First-principles data

Formula	Space group	Case	Functional	Result
Ti2Mn3Al	C2/m	(20-1) surface plane	r2SCAN	surface energy per unit area 2.03 J/m2
Sb2Si2Te15	P-31m	no spin	r²SCAN+rVV10	volumetric mass density 5.85 g/cm3; cohesive energy of the solid 2.81 eV atom⁻¹
ordered Hf0.25Ti0.75	R-3m	(10-14) surface plane	r2SCAN	electron work function 3.17 eV
ScSbF6	P4_2/mcm	-	r²SCAN+rVV10	ΔE_f -3.29 eV atom⁻¹